DFT results

r2SCAN run on NbIr deposited on silicon(111) finished: interface energy = -0.08 J/m2
r2SCAN run on tantalum deposited on AlGaSb2(110) finished: interface energy = 0.81 J/m2
r2SCAN run on Ni3Ga deposited on SiGe(001) finished: interface energy = 0.36 J/m2
r2SCAN run on hafnium disilicide deposited on silicon(110) finished: interface energy = 1.25 J/m2